DFT results

crystal  space group  system  theory  remark  substitution energy E$_{sub}$ [eV]
β-tellurium(I) iodide  -  bismuth replacing tellurium (5-fold site), 1 out of 12  HSE06+D3(BJ)  doubtful: it includes the strain energy of another functional's geometry  -0.08
Mo$_{3}$S$_{3}$I  R-3  selenium replacing iodine, 1 out of 4  PBEsol  -  0.18
intermetallic MgCu$_{4}$Zn$_{3}$  P4/mmm  indium replacing zinc (site 3 of 3), 1 out of 12  BEEF-vdW  doubtful: it includes the strain energy of another functional's geometry  0.47
Bi4Sb2Se4Te5  P1  P substituting for Sb (next to 4 Se and 2 Te), 1 in 4  r2SCAN+D3(BJ)  -  0.87